Simulation summary

an O vacancy with added N near the interface of amorphous HfO2 on amorphous In2O3, 1.3 Å into the amorphous In2O3 from interface 1 | r2SCAN meta-GGA (remark: one site in one model; shallow levels aren't counted; the passivant doesn't stay bonded at the defect; the defect moves or rebonds away from this site; includes a wider rearrangement of the stack; a more oxidized form may be more stable) | stable charge with the Fermi level at the VBM of amorphous In2O3 5 e | stable charge with the Fermi level at the CBM of amorphous In2O3 4 e